| compound | theory | remark | dissociation energy at 0 K [eV] |
|---|---|---|---|
| the gas-phase dissociation MoCl5(OH)⁺ (rearranged) → MoCl4(OH)⁺ + Cl | ωB97M-V//ωB97X-D3(BJ) | not checked against measurements | 1.48 |
| the gas-phase dissociation SbCl2(NHMe)⁻ → SbCl2⁻ + NHMe | ωB97M-V//ωB97X-D3(BJ) | not checked against measurements; a ground state's spin is unsure | 2.29 |